DFT results

Crystal	Symmetry	Case	Theory	Computed band gap [eV]
Se7O6F30	R-3	-	r2SCAN meta-GGA	2.7
Fe2AuNi4	Imm2	-	HSE06 hybrid DFT	0.0
BaCaAl4O8	Pm	-1.5% biaxial strain in the (100) plane	HSE12	6.6
YTlSe2	R-3m	-	HSE06 hybrid DFT	1.8
TiNb2Si3Ge3	C2	-	HSE06 hybrid DFT	0.0
In3GaS4	Cm	ε_biax = -1% in the (100) plane	HSE06+D3(BJ)	2.0
BaGeAs2O8	C2/m	-	HSE06 hybrid DFT	5.0
Pb2TiO3F2	P4/nmm	-	HSE06 hybrid DFT	3.9